Simulation summary

RaSr₂Ge₂Si₂Se in #108
functional: r²SCAN+rVV10
theoretical energy gap: 0.97 eV

Li₃InV₂O₈ in #212
functional: GW (G0W0 from r²SCAN)
theoretical energy gap: 5.22 eV

CsAgZrTe₂S in #11
functional: r²SCAN+rVV10
theoretical energy gap: 0.26 eV

Cs₄Rb₂MgV₂PoO₈ in #82
functional: an optimally tuned hybrid with spin-orbit coupling
theoretical energy gap: 3.21 eV

InS in #194, start: r²SCAN
functional: GW (G0W0 from r²SCAN)
theoretical energy gap: 1.94 eV
experiment: InS (orthorhombic, Pnnm): band gap 2.07 eV (4.2 K)

CuHgAlTe3 in C2221
functional: HSE
theoretical energy gap: 1.31 eV

CaTh₄(AsO₄)₆ in #1
functional: HSE
theoretical energy gap: 6.16 eV

Ca₂CdO₃ in #71
functional: HSE
theoretical energy gap: 3.63 eV